BiSb$_{2}$GaTe$_{6}$ in P1, two-dimensional crystal, 1-layer-thick film; HSE06; calculated lowest direct bandgap: 1.415 eV